{"compound": "CaBe2Te3", "space_group": "Imm2", "method": "HSE06", "cell volume per atom [Å³/atom]": 28.1}